Simulation summary

InGaAs2 in P3m1 (-0.75% biaxial strain in the (11-20) plane) was studied in GGA-PBEsol, where its out-of-plane strain ε_⊥ for the (11-20) orientation equals 0.584 %. Within GGA-PBE, Li2PtSb in F-43m is found to have a N(E) within ~0.2 eV of E_F of 0.298 states/eV per atom and an average band velocity magnitude at E_F of 8.339 10⁵ m/s. Within r2SCAN+rVV10+SOC, WTe2 in Pa-3 is found to have a compression modulus of 109 GPa. Mg5HgSe5Te in P3m1 was studied in WC (remark: doubtful: it includes the strain energy of another functional's geometry), where its formation enthalpy equals -0.98 eV per atom.